Calculated properties

1. Ti<sub>5</sub>N<sub>2</sub> (space group P-1), Va<sub>Ti</sub><sup>0</sup> (site 1 of 3), supercell size: 28 atoms, chemical potential limit: N-rich: PET-MAD-S 1.6 (machine-learned potential) formation energy E<sub>f</sub> 1.72 eV
2. wolframite-type FeVO4 (space group P2/c), neutral O interstitial, 24-atom cell, from the pure elements: r2SCAN (remark: not the ground state) formation energy E<sub>f</sub> 2.54 eV
3. Cs2ZnF5 (space group P4/mmm), neutral F vacancy (5-fold site), 32-atom cell, from the pure elements: HSE06 (remark: doubtful: it includes the strain energy of another functional's geometry) formation energy E<sub>f</sub> -0.45 eV
4. Sc5IrPt4 (space group P4/mmm), neutral Pt vacancy (14-fold site), 40-atom cell, from the pure elements: r2SCAN+D3(BJ) formation energy E<sub>f</sub> 2.60 eV
5. NaSrTa<sub>2</sub>O<sub>6</sub> (space group Cmmm), O<sub>i</sub><sup>0</sup>, 30-atom supercell, referenced to the pure elements: r2SCAN formation energy E<sub>f</sub> -1.12 eV
6. In5AlAs2Sb4 (space group P1), neutral Sb vacancy (site 4 of 4), 36-atom cell, from the pure elements: optB88-vdW (remark: doubtful: it includes the strain energy of another functional's geometry) formation energy E<sub>f</sub> 2.14 eV
7. Pb<sub>3</sub>Zn<sub>2</sub>S<sub>2</sub>Te<sub>3</sub> (space group Cm), Va<sub>Te</sub><sup>0</sup> (site 2 of 3), 30-atom supercell, referenced to the pure elements: MACE-MPA-0 (machine-learned potential) formation energy E<sub>f</sub> 0.88 eV
8. Mg<sub>2</sub>Cd<sub>2</sub>S<sub>3</sub>Te (space group R3m), Va<sub>Cd</sub><sup>0</sup> (site 1 of 2), 32-atom supercell, referenced to the pure elements: r2SCAN formation energy E<sub>f</sub> 4.01 eV
9. MgCd<sub>3</sub>S<sub>3</sub>Te (space group Cm), Va<sub>Cd</sub><sup>0</sup> (site 5 of 6), 32-atom supercell, referenced to the pure elements: PBEsol formation energy E<sub>f</sub> 3.12 eV
10. SrAu<sub>2</sub>ZnSn (space group I-4m2), Va<sub>Zn</sub><sup>0</sup>, 25-atom supercell, referenced to the pure elements: r2SCAN formation energy E<sub>f</sub> 0.58 eV
11. Y<sub>6</sub>Se<sub>2</sub>S<sub>3</sub> (space group P-1), Va<sub>Y</sub><sup>0</sup> (next to 3 S and 3 Se), 33-atom supercell, referenced to the pure elements: r2SCAN+D3(BJ) formation energy E<sub>f</sub> 1.63 eV
12. LiTaCoAl (space group F-43m), Va<sub>Al</sub><sup>0</sup>, 32-atom supercell, referenced to the pure elements: PBEsol formation energy E<sub>f</sub> 4.74 eV
13. Ti3Pd2Al2 (space group R-3m), neutral C interstitial, 28-atom cell, from the pure elements: PET-OMat-S (machine-learned potential) formation energy E<sub>f</sub> 0.41 eV
14. WMo<sub>3</sub>S<sub>6</sub>Se<sub>2</sub> (space group Imm2), Va<sub>S</sub><sup>0</sup> (site 2 of 3), 24-atom supercell, referenced to the pure elements: HSE06 (remark: doubtful: it includes the strain energy of another functional's geometry) formation energy E<sub>f</sub> 3.08 eV
15. ScSeCl, Va<sub>Sc</sub><sup>0</sup> in a sheet, 36-atom supercell, referenced to the pure elements: r2SCAN formation energy E<sub>f</sub> 7.86 eV
16. Pt<sub>2</sub>Pd<sub>5</sub>Al (space group Pbam), Va<sub>Pt</sub><sup>0</sup>, 32-atom supercell, referenced to the pure elements: r2SCAN formation energy E<sub>f</sub> 1.39 eV